Simulation summary

According to DFT-PBE, a neutral Nb-on-Ta antisite defect in hexagonal Ta$_{2}$NbN$_{3}$ (P$\bar{6}$m2, No. 187) (24-atom host supercell) has a near-Fermi-level density of states (DOS, window half-width ≈ 0.4 eV) of 0.086 states/eV per atom.
According to PBE+D3(BJ), Al substituting for W (next to 3 S and 3 Se) in monoclinic NbW$_{2}$S$_{4}$Se$_{2}$ (Cm, No. 8) (Al doping level: 25%) has a near-Fermi-level density of states (DOS, window half-width ≈ 0.4 eV) of 0.393 states/eV per atom.
At the DFT-PBE level, the rhombohedral InGa$_{4}$P$_{3}$As$_{2}$ (11$\bar{2}$0) surface (R3m, No. 160) (t$_{film}$ = 6.0 Å) shows an IP of 5.13 eV.
At the DFT-PBEsol level, the tetragonal BiYO$_{2}$Te (100) surface (I4mm, No. 107) (t$_{film}$ = 3.9 Å) (remark: doubtful: it includes the strain energy of another functional's geometry) shows a surface energy per unit area of 0.83 J/m^2.
At the PET-OMat-S (machine-learned potential) level, Cu substituting for Zn in rock-salt zinc(II) oxide (Fm$\bar{3}$m, No. 225) (on 1 of 16 sublattice sites) shows a substitution energy E$_{sub}$ of 1.93 eV.
According to DFT-PBE, hexagonal Cu$_{2}$Au$_{7}$Zn$_{3}$ (P$\bar{6}$2m, No. 189) has a near-Fermi-level density of states (DOS, window half-width ≈ 0.4 eV) of 0.309 states/eV per atom and a formation energy referenced to the P$\bar{6}$m2 phases of Cu$_{3}$Zn and Au$_{3}$Zn of 6.083 meV atom⁻¹.
At the MACE-MPA-0 (machine-learned potential) level, Ti4AlSi3 (I4/mmm) shows a compression modulus of 149 GPa.
According to LDA+U, a two-dimensional (2D) nanosheet of H$_{4}$MgMnO$_{4}$ (remark: not the ground state; doubtful: it includes the strain energy of another functional's geometry) has a mixing energy relative to isostructural H$_{2}$MgO$_{2}$ and H$_{2}$MnO$_{2}$ sheets of 3.128 meV atom⁻¹.
At the MACE-MPA-0 (machine-learned potential) level, the monoclinic HfMoAs$_{4}$ (010) surface (Cm, No. 8) (t$_{film}$ = 5.0 Å) shows a surface energy per unit area of 1.25 J/m^2.
At the vdW-DF level, the monoclinic RuCoNi (010) surface (P2$_{1}$/m, No. 11) (t$_{film}$ = 3.8 Å) (remark: doubtful: it includes the strain energy of another functional's geometry) shows a surface energy per unit area of 2.47 J/m^2.
According to HSE06@PBE, Cd substituting for Hg in trigonal HgSe (mercuric selenide) (P3$_{2}$21, No. 154) (on 1 of 12 sublattice sites) has a calculated largest energy gap near the Fermi level of 1.515 eV and a calculated HOMO-LUMO gap of 1.515 eV. In the lab, undoped HgSe (F-43m) shows a band gap of 0.0 eV (zero-gap material).
According to DFT (r2SCAN), Co substituting for Mn in MnAuSb (F-43m) (25% Co) (remark: not the ground state) has a near-Fermi-level density of states (DOS, window half-width ≈ 0.4 eV) of 0.677 states/eV per atom, a spin polarisation near the Fermi level of -63.87 %, a total spin magnetic moment of the cell of 16.35 μB and a maximum spin magnetic moment on a single atom of 4.348 μB.
At the DFT-PBE level, LuF3 (P-3m1) shows a lattice parameter a of 3.873 Å, a c-axis length of 4.252 Å, a ρ$_{calc}$ of 6.974 g/cm³, a mean distance to the closest neighbouring atom of 2.204 Å and a shortest interatomic distance of 2.126 Å. As measured, LuF3 (Pnma) has a density of 8.3 g/cm³.
According to PBE+D3(BJ), monoclinic Nb$_{3}$WS$_{4}$Se$_{4}$ (Cm, No. 8) has a formation energy referenced to the Cm phases of WSSe and NbSSe of 8.902 meV atom⁻¹.
At the PBE0@PBE level, a neutral V_In center in ordered In0.25Ga0.25Al0.5N (No. 111) (32-atom supercell) (remark: doubtful) shows a calculated largest energy gap near the Fermi level of 1.621 eV.
According to DFT (LDA), silicon-I has a calculated largest energy gap near the Fermi level of 0.512 eV and a calculated HOMO-LUMO gap of 0.512 eV. In experiments on it, the band gap is 1.12 eV (adamantine, 300 K).